Calculated properties

La3Pt2CuIn3 (P-62m, hexagonal), (10-10) surface, 13.3-Å-thick slab
functional: r2SCAN+SOC
remark: doubtful: it includes the strain energy of another functional's geometry
surface energy: 1.19 J m⁻²

Hf6C3N2O (C2/m, monoclinic), (100) surface, 20.5-Å-thick slab
functional: LDA
remark: doubtful: it includes the strain energy of another functional's geometry
surface energy: 2.31 J m⁻²

Li4CuNBr2 (Immm), (100) surface, 7.3 Å film
functional: HISS+SOC
remark: doubtful: it includes the strain energy of another functional's geometry
surface energy: 0.72 J m⁻²

ordered InP0.25As0.75 (Pmn2_1, orthorhombic), (110) surface, 8.3-Å-thick slab
functional: PET-MAD-S 1.6+D3(BJ) (machine-learned potential)
surface energy: 0.94 J m⁻²

Y4ZnAl3 (P4/mmm, tetragonal), (110) surface, 7.5-Å-thick slab
functional: LDA
remark: doubtful: it includes the strain energy of another functional's geometry
surface energy: 1.42 J m⁻²

CaMgAl (P-62m, hexagonal), (10-10) surface, 6.8-Å-thick slab
functional: r²SCAN
surface energy: 0.95 J m⁻²

wolframite-type GaNbO4, (010) surface, 5.6-Å-thick slab
functional: WC
remark: doubtful: it includes the strain energy of another functional's geometry
surface energy: 0.74 J m⁻²

MgZrRhIn (F-43m), (110) surface, 11.6 Å film
functional: HSE06
remark: doubtful: it includes the strain energy of another functional's geometry
surface energy: 1.54 J m⁻²

Mg5Rh6Sn (Cmmm), (010) surface, 13.1 Å film
functional: r²SCAN
surface energy: 1.76 J m⁻²

Mg2Rh6C (Fm-3m, cubic), (111) surface, 13.6-Å-thick slab
functional: r2SCAN+D3(BJ)
surface energy: 2.42 J m⁻²

Sm2Ti2O5S2 (I4/mmm, tetragonal), (101) surface, 7.5-Å-thick slab
functional: MACE-MPA-0 (machine-learned potential)
surface energy: 0.88 J m⁻²

IrPt8 (I4/mmm, tetragonal), (001) surface, 7.8-Å-thick slab
functional: HSE06
remark: doubtful: it includes the strain energy of another functional's geometry
surface energy: 2.05 J m⁻²

TlAuI6 (C2/m, monoclinic), (100) surface, 14.7-Å-thick slab
functional: r²SCAN
surface energy: 0.15 J m⁻²

V4CrIr5 (P4/mmm, tetragonal), (110) surface, 7.6-Å-thick slab
functional: r²SCAN
surface energy: 3.30 J m⁻²

Y2ZrN3 (P-3m1, trigonal), (10-10) surface, 11.6-Å-thick slab
functional: LDA
remark: doubtful: it includes the strain energy of another functional's geometry
surface energy: 2.60 J m⁻²

ordered PbS0.25Se0.75 (P2_1/m, monoclinic), (001) surface, 12.1-Å-thick slab
functional: WC
remark: doubtful: it includes the strain energy of another functional's geometry
surface energy: 0.28 J m⁻²

Ba2As (I4/mmm, tetragonal), (100) surface, 4.9-Å-thick slab
functional: r²SCAN
surface energy: 0.24 J m⁻²

MgFeIr2 (Fm-3m, cubic), (110) surface, 4.3-Å-thick slab
functional: GGA-PBEsol
surface energy: 1.82 J m⁻²

YScO3 (R-3, rhombohedral), (10-11) surface, 4.5-Å-thick slab
functional: r²SCAN
surface energy: 1.52 J m⁻²

MgTaIr2 (P4/mmm), (110) surface, 8.5 Å film
functional: r²SCAN
surface energy: 2.28 J m⁻²

ordered In0.5Al1.5NP (P3m1, trigonal), (11-20) surface, 5.3-Å-thick slab
functional: PET-MAD-S 1.6 (machine-learned potential)
surface energy: 0.56 J m⁻²

Ti3Ta (Imm2, orthorhombic), (100) surface, 8.4-Å-thick slab
functional: HSE06
remark: doubtful: it includes the strain energy of another functional's geometry
surface energy: 2.16 J m⁻²

suredaite (PbSnS3), (010) surface, 3.9-Å-thick slab
functional: optPBE-vdW
remark: doubtful: it includes the strain energy of another functional's geometry
surface energy: 0.25 J m⁻²

SrCaAg (I4mm, tetragonal), (100) surface, 7.6-Å-thick slab
functional: GGA-PBEsol
surface energy: 0.62 J m⁻²

Sr2Pt2Sn (C2/c), (010) surface, 8.9 Å film
functional: r2SCAN+SOC
remark: doubtful: it includes the strain energy of another functional's geometry
surface energy: 1.03 J m⁻²

Ti2Pt3Zn2 (R-3m, rhombohedral), (0001) surface, 13.2-Å-thick slab
functional: SevenNet-0 (machine-learned potential)
surface energy: 0.71 J m⁻²

SrPdZnSn2 (P4/nmm, tetragonal), (100) surface, 6.8-Å-thick slab
functional: r²SCAN
surface energy: 0.85 J m⁻²

Au2Al (Cmc2_1, orthorhombic), (010) surface, 8.8-Å-thick slab
functional: r²SCAN
surface energy: 1.15 J m⁻²

CsTiSeS2 (P-1, triclinic), (110) surface, 13.7-Å-thick slab
functional: PET-MAD-S 1.6+D3(BJ) (machine-learned potential)
surface energy: 0.74 J m⁻²

WPd4 (I4/m, tetragonal), (001) surface, 3.8-Å-thick slab
functional: HISS+SOC
remark: doubtful: it includes the strain energy of another functional's geometry
surface energy: 1.94 J m⁻²

TiGeO4 (C2/m), (110) surface, 10.5 Å film
functional: HSE06
surface energy: 0.65 J m⁻²

Ti3Co2Au3 (P-62m, hexagonal), (10-10) surface, 17.6-Å-thick slab
functional: r²SCAN
surface energy: 2.46 J m⁻²